DFT results

Task: estimate the DFT-LDA result for a (1 0 0) slab of orthorhombic Ga3PSb2 (Imm2, No. 44) (film thickness 6.2 Å).
Answer: E_vac − E_VBM 4.98 eV

Q: What does DFT (PBE) give for a (11-20) slab of trigonal ordered Mg0.5Zn0.5O (P3m1, No. 156) (film thickness 6.5 Å)?
A: The E_vac − E_VBM is 5.53 eV.